Simulation summary

Task: estimate the PBEsol+DMFT result for antimony incorporated on the tin sublattice in SnFe$_{3}$C (space group #221) (1 of 8 replaced).
Answer: largest persistent d-electron local moment in the paramagnet 0.622 Bohr magnetons and largest instantaneous d-electron local moment 1.823 Bohr magnetons